[HSE06, on the structure from r2SCAN+U, of the electrons alone, at long wavelengths] trirutile WCr2O6: index of refraction calculated with HSE06 = 2.374, optical birefringence from the HSE06 hybrid functional = 0.141